Relaxed structures from a DFT study of these cases:
- HfCl4 adsorbed on β-Si3N4(0001) with 6.0 Cl and 6.0 NH per nm²
- the reaction HfCl4 → HfCl4 (which only trades Cl with the surface, and is left with no bond to it) on β-Si3N4(0001) with 6.0 Cl and 6.0 NH per nm²
- the reaction N-H* + HfCl4 → N-HfCl3* + HCl on β-Si3N4(0001) with 6.0 Cl and 6.0 NH per nm²

They can include metastable forms and reference structures, such as a clean host or a free molecule. Learned potentials proposed many of the starting structures, and made any amorphous part.

A slab (Cl13H27HfN60Si45), relaxed in r2SCAN+rVV10 with the first 60 atoms held:
146
Lattice="13.1581 0 0 -6.5791 11.3953 0 0 0 27.5" pbc="T T F"
H 10.907 0.976 6
H 6.859 1.361 6
H 1.971 1.461 6
H 4.328 4.775 6
H 0.28 5.159 6
H 8.55 5.26 6
H -2.251 8.573 6
H 6.859 8.958 6
H 1.971 9.058 6
H 4.546 1.866 6.36
H -0.657 2.727 6.36
H 9.268 3.005 6.359
H -2.033 5.664 6.36
H 5.922 6.525 6.36
H 2.69 6.803 6.359
H 4.546 9.463 6.36
H -0.657 10.323 6.36
H -3.89 10.602 6.359
N 8.772 0 7.197
Si 10.487 0.212 7.197
Si 7.731 1.378 7.197
Si 1.52 2.207 7.197
N -0.203 2.392 7.197
N 4.609 2.426 7.197
N 8.752 2.779 7.197
N 2.193 3.798 7.197
Si 3.908 4.011 7.197
Si 1.152 5.177 7.197
Si 8.099 6.006 7.197
N -1.97 6.225 7.197
N 6.376 6.19 7.197
N 2.173 6.577 7.197
N -4.386 7.597 7.197
Si -2.672 7.809 7.197
Si 7.731 8.975 7.197
Si 1.52 9.804 7.197
N -0.203 9.989 7.197
N 4.609 10.023 7.197
N -4.406 10.375 7.197
N 4.386 0 8.649
N 10.985 1.02 8.649
N 1.97 1.372 8.649
N 6.782 1.406 8.649
Si 5.059 1.591 8.649
Si -1.152 2.42 8.649
Si 9.251 3.586 8.649
N -2.193 3.798 8.649
N 4.406 4.818 8.649
N 0.203 5.205 8.649
N 8.549 5.171 8.649
Si -1.52 5.39 8.649
Si 5.427 6.218 8.649
Si 2.672 7.384 8.649
N 4.386 7.597 8.649
N -2.173 8.617 8.649
N 1.97 8.969 8.649
N 6.782 9.003 8.649
Si 5.059 9.188 8.649
Si -1.152 10.017 8.649
Si -3.908 11.183 8.649
N 8.772 0 10.105
Si 10.488 0.205 10.098
Si 7.735 1.384 10.098
Si 1.513 2.209 10.098
N -0.214 2.389 10.097
N 4.617 2.418 10.098
N 8.754 2.79 10.097
N 2.193 3.798 10.105
Si 3.909 4.004 10.099
Si 1.157 5.182 10.098
Si 8.091 6.008 10.098
N -1.963 6.217 10.097
N 6.364 6.187 10.098
N 2.177 6.588 10.098
N -4.386 7.597 10.105
Si -2.67 7.803 10.098
Si 7.736 8.981 10.098
Si 1.513 9.806 10.098
N -0.214 9.987 10.098
N 4.617 10.015 10.098
N -4.403 10.386 10.098
N 4.386 0 11.649
N 10.969 1.026 11.55
N 1.982 1.383 11.55
N 6.785 1.39 11.55
Si 5.069 1.588 11.559
Si -1.161 2.413 11.556
Si 9.249 3.597 11.556
N -2.193 3.799 11.645
N 4.389 4.824 11.551
N 0.206 5.189 11.55
N 8.562 5.182 11.55
Si -1.51 5.386 11.556
Si 5.419 6.211 11.558
Si 2.67 7.395 11.558
N 4.386 7.597 11.648
N -2.19 8.623 11.55
N 1.983 8.981 11.55
N 6.786 8.986 11.551
Si 5.069 9.184 11.558
Si -1.16 10.01 11.559
Si -3.909 11.193 11.558
N -0.142 2.395 12.92
N 4.577 2.481 12.923
N 8.723 2.724 12.92
N 6.438 6.189 12.922
N -2.003 6.277 12.92
N 2.141 6.524 12.922
N -0.14 9.99 12.923
N 4.579 10.077 12.922
N -4.437 10.321 12.923
Si 10.466 0.221 12.993
Si 7.737 1.356 12.991
Si 1.536 2.224 12.991
Si 3.885 4.019 12.993
Si 1.155 5.155 12.993
Si 8.116 6.02 12.993
Si -2.694 7.816 12.991
Si 7.734 8.952 12.993
Si 1.538 9.819 12.993
N 8.773 0 13.06
N 2.192 3.799 13.06
N -4.387 7.596 13.06
H 4.58 1.956 13.789
H -0.599 2.66 13.784
H 9.179 2.989 13.785
H -2.001 5.75 13.784
H 5.981 6.454 13.786
H 2.6 6.786 13.785
H 4.579 9.55 13.786
H -0.596 10.248 13.789
H -3.984 10.586 13.789
Cl 10.968 1.099 14.797
Cl 2.039 1.347 14.793
Cl 6.726 1.358 14.793
Cl 4.386 4.899 14.797
Cl 0.143 5.15 14.796
Cl 8.627 5.146 14.797
Cl -2.186 8.69 14.793
Cl 2.049 8.946 14.797
Cl 6.723 8.946 14.797
Cl 4.467 2.166 17.543
Cl -0.36 10.241 17.554
Cl -4.111 10.385 17.552
Hf 4.385 0.003 18.324
Cl 4.385 0.01 20.624

A slab (Cl13H27HfN60Si45), relaxed in r2SCAN+rVV10 with the first 60 atoms held:
146
Lattice="13.1581 0 0 -6.5791 11.3953 0 0 0 27.5" pbc="T T F"
H 10.907 0.976 6
H 6.859 1.361 6
H 1.971 1.461 6
H 4.328 4.775 6
H 0.28 5.159 6
H 8.55 5.26 6
H -2.251 8.573 6
H 6.859 8.958 6
H 1.971 9.058 6
H 4.546 1.866 6.36
H -0.657 2.727 6.36
H 9.268 3.005 6.359
H -2.033 5.664 6.36
H 5.922 6.525 6.36
H 2.69 6.803 6.359
H 4.546 9.463 6.36
H -0.657 10.323 6.36
H -3.89 10.602 6.359
N 8.772 0 7.197
Si 10.487 0.212 7.197
Si 7.731 1.378 7.197
Si 1.52 2.207 7.197
N -0.203 2.392 7.197
N 4.609 2.426 7.197
N 8.752 2.779 7.197
N 2.193 3.798 7.197
Si 3.908 4.011 7.197
Si 1.152 5.177 7.197
Si 8.099 6.006 7.197
N -1.97 6.225 7.197
N 6.376 6.19 7.197
N 2.173 6.577 7.197
N -4.386 7.597 7.197
Si -2.672 7.809 7.197
Si 7.731 8.975 7.197
Si 1.52 9.804 7.197
N -0.203 9.989 7.197
N 4.609 10.023 7.197
N -4.406 10.375 7.197
N 4.386 0 8.649
N 10.985 1.02 8.649
N 1.97 1.372 8.649
N 6.782 1.406 8.649
Si 5.059 1.591 8.649
Si -1.152 2.42 8.649
Si 9.251 3.586 8.649
N -2.193 3.798 8.649
N 4.406 4.818 8.649
N 0.203 5.205 8.649
N 8.549 5.171 8.649
Si -1.52 5.39 8.649
Si 5.427 6.218 8.649
Si 2.672 7.384 8.649
N 4.386 7.597 8.649
N -2.173 8.617 8.649
N 1.97 8.969 8.649
N 6.782 9.003 8.649
Si 5.059 9.188 8.649
Si -1.152 10.017 8.649
Si -3.908 11.183 8.649
N 8.772 0 10.105
Si 10.489 0.206 10.099
Si 7.736 1.384 10.097
Si 1.512 2.209 10.099
N -0.214 2.389 10.098
N 4.617 2.419 10.098
N 8.755 2.789 10.097
N 2.193 3.798 10.105
Si 3.909 4.004 10.098
Si 1.157 5.182 10.098
Si 8.092 6.008 10.097
N -1.963 6.217 10.098
N 6.365 6.187 10.098
N 2.177 6.587 10.098
N -4.386 7.597 10.105
Si -2.67 7.803 10.098
Si 7.736 8.981 10.099
Si 1.513 9.806 10.098
N -0.214 9.987 10.098
N 4.617 10.015 10.098
N -4.403 10.386 10.098
N 6.785 1.388 11.549
N 4.389 4.825 11.549
N 0.206 5.187 11.55
N 8.563 5.182 11.549
N 1.984 8.98 11.55
N 4.386 0.001 11.65
N 10.968 1.026 11.551
N 1.983 1.384 11.551
Si 5.069 1.588 11.558
Si -1.16 2.413 11.558
Si 9.248 3.596 11.558
N -2.193 3.798 11.649
Si -1.511 5.386 11.557
Si 5.42 6.212 11.558
Si 2.67 7.394 11.557
N 4.386 7.597 11.649
N -2.19 8.624 11.55
N 6.786 8.986 11.551
Si 5.069 9.185 11.558
Si -1.16 10.011 11.557
Si -3.91 11.193 11.558
N -0.142 2.39 12.924
N 4.579 2.483 12.922
N 8.719 2.724 12.922
N 6.44 6.189 12.922
N -2 6.28 12.922
N 2.14 6.523 12.922
N -0.141 9.987 12.922
N 4.581 10.078 12.924
N -4.439 10.323 12.924
Si 10.465 0.221 12.994
Si 7.735 1.353 12.989
Si 1.537 2.222 12.994
Si 3.883 4.02 12.989
Si 1.154 5.154 12.992
Si 8.119 6.022 12.989
Si -2.693 7.819 12.993
Si 7.734 8.953 12.994
Si 1.538 9.818 12.992
N 2.191 3.799 13.058
N -4.385 7.598 13.058
N 2.194 11.394 13.058
H 4.571 1.954 13.785
H -0.599 2.656 13.787
H 9.179 2.983 13.785
H -1.998 5.753 13.786
H 5.986 6.46 13.785
H 2.598 6.786 13.785
H 4.581 9.55 13.787
H -0.598 10.249 13.786
H -3.981 10.586 13.787
Cl 10.959 1.103 14.798
Cl 6.715 1.341 14.788
Cl 2.055 1.353 14.798
Cl 4.382 4.911 14.788
Cl 0.143 5.147 14.796
Cl 8.64 5.145 14.788
Cl -2.193 8.698 14.797
Cl 2.05 8.946 14.796
Cl 6.723 8.939 14.798
Cl 4.821 2.499 17.65
Cl 8.58 2.929 17.656
Cl 6.328 5.969 17.653
Hf 6.575 3.799 18.383
Cl 6.572 3.797 20.682

A slab (Cl13H27HfN60Si45), relaxed in r2SCAN+rVV10 with the first 60 atoms held:
146
Lattice="13.1581 0 0 -6.5791 11.3953 0 0 0 27.5" pbc="T T F"
H 10.907 0.976 6
H 6.859 1.361 6
H 1.971 1.461 6
H 4.328 4.775 6
H 0.28 5.159 6
H 8.55 5.26 6
H -2.251 8.573 6
H 6.859 8.958 6
H 1.971 9.058 6
H 4.546 1.866 6.36
H -0.657 2.727 6.36
H 9.268 3.005 6.359
H -2.033 5.664 6.36
H 5.922 6.525 6.36
H 2.69 6.803 6.359
H 4.546 9.463 6.36
H -0.657 10.323 6.36
H -3.89 10.602 6.359
N 8.772 0 7.197
Si 10.487 0.212 7.197
Si 7.731 1.378 7.197
Si 1.52 2.207 7.197
N -0.203 2.392 7.197
N 4.609 2.426 7.197
N 8.752 2.779 7.197
N 2.193 3.798 7.197
Si 3.908 4.011 7.197
Si 1.152 5.177 7.197
Si 8.099 6.006 7.197
N -1.97 6.225 7.197
N 6.376 6.19 7.197
N 2.173 6.577 7.197
N -4.386 7.597 7.197
Si -2.672 7.809 7.197
Si 7.731 8.975 7.197
Si 1.52 9.804 7.197
N -0.203 9.989 7.197
N 4.609 10.023 7.197
N -4.406 10.375 7.197
N 4.386 0 8.649
N 10.985 1.02 8.649
N 1.97 1.372 8.649
N 6.782 1.406 8.649
Si 5.059 1.591 8.649
Si -1.152 2.42 8.649
Si 9.251 3.586 8.649
N -2.193 3.798 8.649
N 4.406 4.818 8.649
N 0.203 5.205 8.649
N 8.549 5.171 8.649
Si -1.52 5.39 8.649
Si 5.427 6.218 8.649
Si 2.672 7.384 8.649
N 4.386 7.597 8.649
N -2.173 8.617 8.649
N 1.97 8.969 8.649
N 6.782 9.003 8.649
Si 5.059 9.188 8.649
Si -1.152 10.017 8.649
Si -3.908 11.183 8.649
N 8.772 0 10.105
Si 10.489 0.206 10.099
Si 7.736 1.384 10.099
Si 1.512 2.21 10.095
N -0.215 2.389 10.098
N 4.618 2.419 10.098
N 8.755 2.79 10.098
N 2.192 3.799 10.105
Si 3.909 4.004 10.098
Si 1.156 5.183 10.099
Si 8.092 6.007 10.099
N -1.962 6.217 10.098
N 6.365 6.187 10.097
N 2.176 6.588 10.098
N -4.386 7.597 10.105
Si -2.669 7.803 10.099
Si 7.735 8.98 10.098
Si 1.513 9.806 10.098
N -0.214 9.986 10.098
N 4.617 10.016 10.097
N -4.404 10.386 10.097
N 1.984 1.383 11.546
N 4.388 4.826 11.549
N 6.785 8.986 11.549
N 4.386 0 11.649
N 10.969 1.026 11.551
N 6.786 1.389 11.551
Si 5.07 1.588 11.558
Si -1.16 2.413 11.558
Si 9.249 3.596 11.558
N -2.192 3.799 11.649
N 0.207 5.188 11.551
N 8.563 5.181 11.55
Si -1.51 5.387 11.559
Si 5.419 6.212 11.557
Si 2.67 7.396 11.557
N 4.386 7.597 11.647
N -2.189 8.622 11.551
N 1.983 8.981 11.551
Si 5.069 9.185 11.557
Si -1.159 10.01 11.558
Si -3.909 11.191 11.556
N -0.14 2.391 12.923
N 4.579 2.483 12.922
N 8.722 2.724 12.923
N 6.438 6.19 12.921
N -2 6.28 12.924
N 2.143 6.525 12.922
N -0.141 9.988 12.923
N 4.577 10.077 12.921
N -4.436 10.316 12.919
Si 10.465 0.221 12.995
Si 7.735 1.356 12.995
Si 1.539 2.229 12.98
Si 3.888 4.022 12.993
Si 1.155 5.158 12.994
Si 8.117 6.019 12.993
Si -2.694 7.818 12.994
Si 7.733 8.949 12.991
Si 1.538 9.819 12.994
N 8.772 0 13.062
N 2.194 3.801 13.062
N 8.772 7.595 13.059
H 4.594 1.962 13.789
H -0.592 2.661 13.788
H 9.179 2.988 13.786
H -2.004 5.75 13.786
H 5.982 6.456 13.784
H 2.599 6.789 13.786
H 4.58 9.55 13.785
H -0.598 10.251 13.787
H -3.961 10.56 13.779
Cl 10.974 1.096 14.797
Cl 2.074 1.319 14.767
Cl 6.721 1.352 14.798
Cl 4.387 4.905 14.794
Cl 0.146 5.149 14.798
Cl 8.627 5.146 14.797
Cl -2.198 8.701 14.797
Cl 2.048 8.945 14.797
Cl 6.72 8.945 14.793
Cl -0.051 2.552 17.554
Cl -4.621 10.693 17.643
Cl 3.774 2.624 17.717
Hf 1.854 1.5 18.321
Cl 1.755 1.5 20.615

A slab (Cl13H27HfN60Si45), relaxed in r2SCAN+rVV10 with the first 60 atoms held:
146
Lattice="13.1581 0 0 -6.5791 11.3953 0 0 0 27.5" pbc="T T F"
H 10.907 0.976 6
H 6.859 1.361 6
H 1.971 1.461 6
H 4.328 4.775 6
H 0.28 5.159 6
H 8.55 5.26 6
H -2.251 8.573 6
H 6.859 8.958 6
H 1.971 9.058 6
H 4.546 1.866 6.36
H -0.657 2.727 6.36
H 9.268 3.005 6.359
H -2.033 5.664 6.36
H 5.922 6.525 6.36
H 2.69 6.803 6.359
H 4.546 9.463 6.36
H -0.657 10.323 6.36
H -3.89 10.602 6.359
N 8.772 0 7.197
Si 10.487 0.212 7.197
Si 7.731 1.378 7.197
Si 1.52 2.207 7.197
N -0.203 2.392 7.197
N 4.609 2.426 7.197
N 8.752 2.779 7.197
N 2.193 3.798 7.197
Si 3.908 4.011 7.197
Si 1.152 5.177 7.197
Si 8.099 6.006 7.197
N -1.97 6.225 7.197
N 6.376 6.19 7.197
N 2.173 6.577 7.197
N -4.386 7.597 7.197
Si -2.672 7.809 7.197
Si 7.731 8.975 7.197
Si 1.52 9.804 7.197
N -0.203 9.989 7.197
N 4.609 10.023 7.197
N -4.406 10.375 7.197
N 4.386 0 8.649
N 10.985 1.02 8.649
N 1.97 1.372 8.649
N 6.782 1.406 8.649
Si 5.059 1.591 8.649
Si -1.152 2.42 8.649
Si 9.251 3.586 8.649
N -2.193 3.798 8.649
N 4.406 4.818 8.649
N 0.203 5.205 8.649
N 8.549 5.171 8.649
Si -1.52 5.39 8.649
Si 5.427 6.218 8.649
Si 2.672 7.384 8.649
N 4.386 7.597 8.649
N -2.173 8.617 8.649
N 1.97 8.969 8.649
N 6.782 9.003 8.649
Si 5.059 9.188 8.649
Si -1.152 10.017 8.649
Si -3.908 11.183 8.649
N 8.772 0 10.106
Si 10.488 0.205 10.099
Si 7.736 1.384 10.099
Si 1.512 2.209 10.099
N -0.214 2.389 10.098
N 4.618 2.419 10.098
N 8.754 2.79 10.097
N 2.193 3.798 10.106
Si 3.909 4.003 10.096
Si 1.157 5.182 10.098
Si 8.092 6.008 10.098
N -1.962 6.217 10.098
N 6.365 6.186 10.097
N 2.177 6.587 10.098
N -4.386 7.597 10.105
Si -2.67 7.803 10.099
Si 7.735 8.981 10.099
Si 1.513 9.806 10.099
N -0.214 9.987 10.098
N 4.617 10.015 10.098
N -4.403 10.387 10.098
N 4.389 4.825 11.547
N 0.206 5.186 11.549
N 8.562 5.182 11.55
N 4.386 0 11.649
N 10.968 1.026 11.551
N 1.983 1.384 11.551
N 6.786 1.389 11.551
Si 5.07 1.587 11.558
Si -1.161 2.413 11.557
Si 9.248 3.596 11.557
N -2.194 3.798 11.647
Si -1.51 5.386 11.557
Si 5.42 6.213 11.556
Si 2.669 7.395 11.558
N 4.386 7.597 11.649
N -2.189 8.623 11.551
N 1.983 8.98 11.551
N 6.786 8.987 11.551
Si 5.069 9.185 11.558
Si -1.16 10.01 11.558
Si -3.91 11.193 11.559
N -0.143 2.392 12.922
N 4.577 2.481 12.923
N 8.722 2.724 12.921
N 6.441 6.195 12.919
N -2.001 6.279 12.921
N 2.14 6.522 12.922
N -0.141 9.989 12.923
N 4.578 10.078 12.923
N -4.439 10.323 12.924
Si 10.465 0.221 12.994
Si 7.735 1.356 12.994
Si 1.535 2.22 12.994
Si 3.88 4.016 12.981
Si 1.152 5.154 12.993
Si 8.12 6.021 12.992
Si -2.692 7.818 12.993
Si 7.735 8.952 12.994
Si 1.538 9.819 12.994
N 8.772 0 13.062
N 2.191 3.798 13.062
N -4.384 7.598 13.06
H 4.572 1.954 13.787
H -0.6 2.655 13.786
H 9.177 2.99 13.786
H -2.003 5.751 13.785
H 5.993 6.489 13.777
H 2.584 6.796 13.789
H 4.578 9.55 13.787
H -0.598 10.253 13.786
H -3.979 10.584 13.787
Cl 10.966 1.1 14.797
Cl 2.047 1.351 14.798
Cl 6.721 1.357 14.796
Cl 4.401 4.93 14.769
Cl 0.139 5.145 14.794
Cl 8.629 5.146 14.794
Cl -2.191 8.697 14.797
Cl 2.048 8.943 14.797
Cl 6.721 8.939 14.797
Cl 4.377 2.456 17.559
Cl 2.422 5.741 17.723
Cl 6.212 5.801 17.674
Hf 4.343 4.627 18.34
Cl 4.374 4.533 20.635

A slab (Cl13H27HfN60Si45), relaxed in r2SCAN+rVV10 with the first 60 atoms held:
146
Lattice="13.1581 0 0 -6.5791 11.3953 0 0 0 27.5" pbc="T T F"
H 10.907 0.976 6
H 6.859 1.361 6
H 1.971 1.461 6
H 4.328 4.775 6
H 0.28 5.159 6
H 8.55 5.26 6
H -2.251 8.573 6
H 6.859 8.958 6
H 1.971 9.058 6
H 4.546 1.866 6.36
H -0.657 2.727 6.36
H 9.268 3.005 6.359
H -2.033 5.664 6.36
H 5.922 6.525 6.36
H 2.69 6.803 6.359
H 4.546 9.463 6.36
H -0.657 10.323 6.36
H -3.89 10.602 6.359
N 8.772 0 7.197
Si 10.487 0.212 7.197
Si 7.731 1.378 7.197
Si 1.52 2.207 7.197
N -0.203 2.392 7.197
N 4.609 2.426 7.197
N 8.752 2.779 7.197
N 2.193 3.798 7.197
Si 3.908 4.011 7.197
Si 1.152 5.177 7.197
Si 8.099 6.006 7.197
N -1.97 6.225 7.197
N 6.376 6.19 7.197
N 2.173 6.577 7.197
N -4.386 7.597 7.197
Si -2.672 7.809 7.197
Si 7.731 8.975 7.197
Si 1.52 9.804 7.197
N -0.203 9.989 7.197
N 4.609 10.023 7.197
N -4.406 10.375 7.197
N 4.386 0 8.649
N 10.985 1.02 8.649
N 1.97 1.372 8.649
N 6.782 1.406 8.649
Si 5.059 1.591 8.649
Si -1.152 2.42 8.649
Si 9.251 3.586 8.649
N -2.193 3.798 8.649
N 4.406 4.818 8.649
N 0.203 5.205 8.649
N 8.549 5.171 8.649
Si -1.52 5.39 8.649
Si 5.427 6.218 8.649
Si 2.672 7.384 8.649
N 4.386 7.597 8.649
N -2.173 8.617 8.649
N 1.97 8.969 8.649
N 6.782 9.003 8.649
Si 5.059 9.188 8.649
Si -1.152 10.017 8.649
Si -3.908 11.183 8.649
N 8.772 0 10.106
Si 10.489 0.206 10.099
Si 7.735 1.384 10.099
Si 1.512 2.209 10.097
N -0.215 2.389 10.098
N 4.618 2.419 10.098
N 8.754 2.79 10.098
N 2.193 3.798 10.105
Si 3.909 4.004 10.098
Si 1.157 5.182 10.098
Si 8.092 6.007 10.098
N -1.963 6.217 10.098
N 6.365 6.187 10.097
N 2.177 6.588 10.098
N -4.386 7.597 10.106
Si -2.67 7.803 10.098
Si 7.735 8.981 10.098
Si 1.513 9.806 10.099
N -0.214 9.987 10.098
N 4.617 10.015 10.098
N -4.403 10.386 10.097
N 1.983 1.383 11.549
N 4.389 4.825 11.549
N 0.206 5.188 11.549
N 4.386 0 11.648
N 10.968 1.026 11.551
N 6.786 1.389 11.551
Si 5.069 1.587 11.558
Si -1.16 2.413 11.558
Si 9.248 3.596 11.558
N -2.193 3.798 11.648
N 8.562 5.182 11.551
Si -1.511 5.386 11.557
Si 5.419 6.212 11.557
Si 2.67 7.395 11.558
N 4.386 7.597 11.648
N -2.189 8.623 11.551
N 1.983 8.981 11.551
N 6.785 8.987 11.551
Si 5.069 9.185 11.558
Si -1.159 10.01 11.558
Si -3.909 11.193 11.557
N -0.141 2.392 12.922
N 4.578 2.481 12.922
N 8.721 2.724 12.923
N 6.438 6.192 12.921
N -2.002 6.278 12.921
N 2.142 6.523 12.922
N -0.141 9.989 12.923
N 4.578 10.078 12.923
N -4.436 10.321 12.921
Si 10.465 0.221 12.995
Si 7.734 1.356 12.995
Si 1.538 2.222 12.99
Si 3.886 4.019 12.99
Si 1.155 5.154 12.99
Si 8.117 6.021 12.993
Si -2.693 7.818 12.993
Si 7.734 8.953 12.993
Si 1.538 9.819 12.995
N 8.772 0 13.063
N 2.193 3.798 13.062
N -4.386 7.597 13.061
H 4.58 1.956 13.787
H -0.596 2.657 13.786
H 9.178 2.989 13.786
H -2.009 5.748 13.784
H 5.983 6.465 13.783
H 2.598 6.785 13.786
H 4.578 9.549 13.786
H -0.598 10.253 13.786
H -3.972 10.579 13.783
Cl 10.97 1.101 14.798
Cl 2.053 1.343 14.788
Cl 6.72 1.353 14.798
Cl 4.39 4.906 14.788
Cl 0.136 5.148 14.789
Cl 8.627 5.146 14.796
Cl -2.191 8.697 14.796
Cl 2.047 8.941 14.797
Cl 6.722 8.947 14.797
Cl 4.001 2.55 17.693
Cl 0.225 2.859 17.704
Cl 2.379 5.974 17.704
Hf 2.204 3.793 18.424
Cl 2.213 3.787 20.722

A slab (Cl13H27HfN60Si45), relaxed in r2SCAN+rVV10 with the first 60 atoms held:
146
Lattice="13.1581 0 0 -6.5791 11.3953 0 0 0 27.5" pbc="T T F"
H 10.907 0.976 6
H 6.859 1.361 6
H 1.971 1.461 6
H 4.328 4.775 6
H 0.28 5.159 6
H 8.55 5.26 6
H -2.251 8.573 6
H 6.859 8.958 6
H 1.971 9.058 6
H 4.546 1.866 6.36
H -0.657 2.727 6.36
H 9.268 3.005 6.359
H -2.033 5.664 6.36
H 5.922 6.525 6.36
H 2.69 6.803 6.359
H 4.546 9.463 6.36
H -0.657 10.323 6.36
H -3.89 10.602 6.359
N 8.772 0 7.197
Si 10.487 0.212 7.197
Si 7.731 1.378 7.197
Si 1.52 2.207 7.197
N -0.203 2.392 7.197
N 4.609 2.426 7.197
N 8.752 2.779 7.197
N 2.193 3.798 7.197
Si 3.908 4.011 7.197
Si 1.152 5.177 7.197
Si 8.099 6.006 7.197
N -1.97 6.225 7.197
N 6.376 6.19 7.197
N 2.173 6.577 7.197
N -4.386 7.597 7.197
Si -2.672 7.809 7.197
Si 7.731 8.975 7.197
Si 1.52 9.804 7.197
N -0.203 9.989 7.197
N 4.609 10.023 7.197
N -4.406 10.375 7.197
N 4.386 0 8.649
N 10.985 1.02 8.649
N 1.97 1.372 8.649
N 6.782 1.406 8.649
Si 5.059 1.591 8.649
Si -1.152 2.42 8.649
Si 9.251 3.586 8.649
N -2.193 3.798 8.649
N 4.406 4.818 8.649
N 0.203 5.205 8.649
N 8.549 5.171 8.649
Si -1.52 5.39 8.649
Si 5.427 6.218 8.649
Si 2.672 7.384 8.649
N 4.386 7.597 8.649
N -2.173 8.617 8.649
N 1.97 8.969 8.649
N 6.782 9.003 8.649
Si 5.059 9.188 8.649
Si -1.152 10.017 8.649
Si -3.908 11.183 8.649
N 8.772 0 10.105
Si 10.488 0.205 10.098
Si 7.736 1.384 10.099
Si 1.512 2.21 10.095
N -0.215 2.389 10.097
N 4.618 2.419 10.098
N 8.754 2.79 10.098
N 2.193 3.799 10.106
Si 3.91 4.004 10.099
Si 1.157 5.183 10.099
Si 8.092 6.007 10.099
N -1.962 6.217 10.098
N 6.364 6.186 10.098
N 2.176 6.588 10.098
N -4.386 7.597 10.106
Si -2.669 7.803 10.099
Si 7.736 8.98 10.098
Si 1.513 9.806 10.099
N -0.214 9.986 10.098
N 4.617 10.015 10.098
N -4.404 10.386 10.096
N 1.983 1.383 11.546
N 4.387 0 11.647
N 10.968 1.026 11.551
N 6.786 1.389 11.551
Si 5.07 1.587 11.558
Si -1.162 2.414 11.556
Si 9.248 3.597 11.558
N -2.194 3.799 11.648
N 4.389 4.824 11.551
N 0.207 5.188 11.551
N 8.561 5.182 11.551
Si -1.51 5.386 11.558
Si 5.419 6.212 11.558
Si 2.67 7.395 11.558
N 4.386 7.597 11.648
N -2.189 8.622 11.551
N 1.983 8.981 11.551
N 6.786 8.987 11.551
Si 5.069 9.185 11.558
Si -1.159 10.009 11.558
Si -3.908 11.192 11.555
N -0.142 2.394 12.92
N 4.578 2.479 12.922
N 8.722 2.725 12.923
N 6.437 6.191 12.923
N -2 6.279 12.923
N 2.143 6.524 12.923
N -0.14 9.989 12.923
N 4.578 10.077 12.922
N -4.431 10.316 12.917
Si 10.466 0.221 12.994
Si 7.735 1.356 12.994
Si 1.536 2.228 12.979
Si 3.888 4.019 12.995
Si 1.155 5.156 12.995
Si 8.116 6.02 12.994
Si -2.693 7.817 12.994
Si 7.735 8.952 12.993
Si 1.538 9.819 12.994
N 8.773 0 13.061
N 2.193 3.799 13.062
N -4.386 7.596 13.061
H 4.59 1.955 13.788
H -0.595 2.662 13.784
H 9.179 2.989 13.786
H -2.003 5.75 13.786
H 5.98 6.456 13.787
H 2.598 6.79 13.787
H 4.582 9.551 13.787
H -0.597 10.255 13.786
H -3.948 10.557 13.774
Cl 10.974 1.097 14.797
Cl 2.059 1.321 14.767
Cl 6.721 1.348 14.796
Cl 4.388 4.892 14.8
Cl 0.145 5.146 14.798
Cl 8.626 5.146 14.797
Cl -2.196 8.702 14.796
Cl 2.049 8.946 14.797
Cl 6.728 8.956 14.799
Cl 4.13 0.303 17.415
Cl 2.253 3.611 17.729
Cl 0.34 0.329 17.79
Hf 2.31 1.392 18.336
Cl 2.539 1.299 20.62
